Simulation summary

## ordered Ta0.5Nb0.5C (P4/mmm), neutral Ta vacancy, 32-atom cell
PBEsol results
density of states within about 0.4 eV of the Fermi level: 0.322 states/eV per atom

## Si3C (P-4m2), neutral C vacancy, under +1.2% of biaxial strain in the (001) plane, 32-atom cell
GFN1-xTB (tight binding) results
remark: doubtful
density of states within about 0.4 eV of the Fermi level: 0.309 states/eV per atom

## Ga3Pd7 (C2/m), In-on-Pd substitution (site 4 of 4), 14.3% In
PBE results
density of states within about 0.4 eV of the Fermi level: 0.383 states/eV per atom

## indium (I4/mmm)
r²SCAN results
density of states within about 0.4 eV of the Fermi level: 0.456 states/eV per atom

## zincblende Sn0.5Ge0.5
r²SCAN results
density of states within about 0.4 eV of the Fermi level: 0.032 states/eV per atom

## MoPt2Si3 (Pmc21), neutral Mo vacancy, 24-atom cell
optB88-vdW results
density of states within about 0.4 eV of the Fermi level: 0.250 states/eV per atom

## Si4C3Ge (Pmm2), neutral Ge antisite on the Si site (next to 2 C), 32-atom cell
r²SCAN results
density of states within about 0.4 eV of the Fermi level: 0.076 states/eV per atom

## Al2CoIr (P4/mmm)
r²SCAN results
density of states within about 0.4 eV of the Fermi level: 0.224 states/eV per atom
spin polarisation near the Fermi level: 38.76 %
largest spin moment on one atom: 0.618 μB

## nickel (Fm-3m)
PBE results
density of states within about 0.4 eV of the Fermi level: 1.466 states/eV per atom
spin polarisation near the Fermi level: -67.73 %
largest spin moment on one atom: 0.683 μB
experiment: ordered moment 0.6 μB (fcc, for Ni, 0 K, neutron diffraction)

## HfVS4 (P2/c)
PBE results
density of states within about 0.4 eV of the Fermi level: 0.448 states/eV per atom
spin polarisation near the Fermi level: 77.12 %
largest spin moment on one atom: 1.286 μB

## ordered SnS0.5Se0.5Te (P3m1), Sb-on-Te substitution (site 2 of 2), 1 in 8
r2SCAN+rVV10 results
density of states within about 0.4 eV of the Fermi level: 0.416 states/eV per atom

## potassium iron trifluoride (I4/mcm)
PBEsol results
density of states within about 0.4 eV of the Fermi level: 0.637 states/eV per atom
spin polarisation near the Fermi level: -99.98 %
largest spin moment on one atom: 3.385 μB
experiment: KFeF3 (perovskite, Pm-3m): ordered moment 4.4 μB (for Fe, neutron diffraction)

## WTaSe2Te2 (P3m1), neutral Se vacancy (next to 3 W), 24-atom cell
rev-vdW-DF2 results
remark: doubtful: the cells may differ in a second way, such as a distortion that only some of them made, so their differences needn't come from the stated change
density of states within about 0.4 eV of the Fermi level: 0.488 states/eV per atom

## Al7Cu3Co4 (P3m1), Cd-on-Cu substitution (next to 3 Al and 9 Cu), 16.7% Cd
PBE results
density of states within about 0.4 eV of the Fermi level: 0.648 states/eV per atom
spin polarisation near the Fermi level: -32.93 %
net spin moment of the cell: 6.691 μB
largest spin moment on one atom: 1.222 μB

## TaFeLaKO6 (P4mm)
r²SCAN results
remark: not the ground state
density of states within about 0.4 eV of the Fermi level: 0.103 states/eV per atom
spin polarisation near the Fermi level: -30.97 %
largest spin moment on one atom: 3.773 μB

## NbSrKPO6 (F-43m), neutral Sr vacancy, 40-atom cell
r²SCAN results
density of states within about 0.4 eV of the Fermi level: 0.318 states/eV per atom